DFT results

olivine-type HoNaGeO4(101) surface, top layer half a layer of Na, then 3 O, from the bulk band edges by DFT-r2SCAN (remark: 4f levels left out) → EA 1.13 eV
CsCu2Br3 in Cmcm, (131) surface, ending in Cu over Br, from the bulk band edges by DFT-HSE06 → EA 2.56 eV